Computed values

aluminum antimonide (F-43m), Ga on Al's site at the Al core of the 90° Shockley partial, Burgers vector 1/6⟨112⟩, line along ⟨110⟩, glide plane (111), core structure: glide set, with the double-period reconstruction, one defect per 17.5 Å of line by HSE06 on r2SCAN geometries (remark: not checked against measurements) → most stable charge state at the dislocation core with the Fermi level at mid-gap 0.00 e, equilibrium charge state q in the bulk for E<sub>F</sub> = E<sub>VBM</sub> + E<sub>g</sub>/2 0.00 e